[rigid-ion Morse (force field)] NiSnO₃ (nickel(II) stannate) (space group R3c, no. 161): shear modulus (Hill average) = 100.4 GPa, Young's modulus (Hill average) = 255.4 GPa, elastic constant C11 = 317.9 GPa, elastic constant C12 = 118.7 GPa, elastic constant C13 = 125.3 GPa, elastic constant C33 = 310.0 GPa
[PET-OMat-S (machine-learned potential)] C₅Mo₃Si₃ (space group Cm, no. 8): shear modulus (Hill average) = 101.6 GPa, Young's modulus (Hill average) = 260.6 GPa
[GFN1-xTB (tight binding)] ordered InAs₀.₂₅P₀.₇₅ (space group Cc, no. 9): shear modulus (Hill average) = 22.65 GPa, Young's modulus (Hill average) = 60.76 GPa, highest zone-centre vibration of the computed cell = 341.8 cm⁻¹, energy relative to the Cm order with 42% unlike pairs = -0.833 meV/atom
[MEAM (force field)] Fe₂Mn (space group P-3m1, no. 164): shear modulus (Hill average) = 77.24 GPa, Young's modulus (Hill average) = 197.2 GPa, elastic constant C11 = 259.5 GPa, elastic constant C12 = 79.30 GPa, elastic constant C13 = 83.77 GPa, elastic constant C33 = 318.8 GPa